DFT results

crystal & symmetry & system & functional & remark & E_surf [J/m2] \\
\hline
beta-copper(I) thiocyanate(21-30) slab & P6_3mc & - & r2SCAN & - & 0.13 \\
CuAl4BSe8 & F-43m & (310) surface & r2SCAN & - & 0.24 \\
AlBiTeO6(0001) slab & P-31c & - & r2SCAN & - & 0.83 \\
GaInSe2(0001) slab & P6_3mc & - & r2SCAN+rVV10 & - & 0.13 \\
Zn4KAs2P(10-11) slab & R-3m & - & r2SCAN+rVV10 & - & 0.54 \\
ZnCdI4(211) slab & P-43n & - & r2SCAN & perhaps lowered by a distortion & 0.13 \\
InMg4(121) slab & I4/m & - & r2SCAN & - & 0.55 \\
Al4MoW3B4(001) slab & Imm2 & - & r2SCAN & - & 2.04 \\
Fe8Co3Ni & P4/mmm & (113) surface & r2SCAN & - & 2.57 \\
Sc2Mo3O12 & Pbcn & (100) surface & r2SCAN & - & 0.37 \\
Ru2BaO8(110) slab & C2/m & - & r2SCAN & - & 0.08 \\
PrNi5P2 & Immm & (121) surface, no spin & r2SCAN & - & 1.50 \\
RuAsTe(010) slab & P2_1/c & - & r2SCAN & - & 1.12 \\
MgSnSbAs & I212121 & (001) surface & r2SCAN & - & 0.55 \\
AuRb4Cs5O(130) slab & Cmcm & - & r2SCAN & - & 0.08 \\
Cs2BrCl5 & P21/m & (001) surface & r2SCAN & - & 0.11 \\